Formula, Space group, Functional, Volume per atom [Å^3/atom]
Sr3PbO4, I4mm, r²SCAN+rVV10, 16.9